Calculated properties

wurtzite BeO (P63mc), Sb migration by the interstitial mechanism, path: the lowest for long-range travel within one plane, charge -1 by DFT-HSE06 (remark: a rival form or path lies close; not checked against measurements) → pressure derivative of the migration barrier, dE_m/dP 1.7 Å^3, rate of change of the diffusion barrier with equibiaxial tensile strain in the (001) plane 144 meV/%, lowest (signed) strain coefficient of the migration energy among orientations, under uniaxial tension along [100] 2 meV/%, maximum strain derivative of the migration barrier over orientations, uniaxial stress along [100] (tensile strain positive) 111 meV/%